Simulation summary

| Formula | Space group | System | Functional | Total magnetic moment per atom [Bohr magnetons per atom] |
|---|---|---|---|---|
| D019 MoCo3 | P63/mmc | +1% biaxial strain in the (0001) plane | PBEsol+SOC | 0.20 |